Computed values

* film of crystalline AuTa on a-HfSiO4, interfacial oxygen 7 nm⁻²: r²SCAN with HSE06 band edges (remark: a learned potential made the glass; doubtful) p-type barrier height 3.741 eV
* a-Zr0.6Sm0.4O1.8 gate dielectric on 4H-SiC: r²SCAN with hybrid band edges (remark: a learned potential made the glass; 4f levels left out) hole tunneling barrier 2.197 eV
* a-B0.7Hf0.3O1.65 gate dielectric on 4H-SiC: r²SCAN with hybrid band edges (remark: a learned potential made the glass) hole tunneling barrier 2.699 eV
* ML BiOCl/Ni(111): r²SCAN+rVV10 with HSE06 band edges (remark: this method failed a lab check: a barrier's change between two contacts, against spectra) p-type barrier height 3.854 eV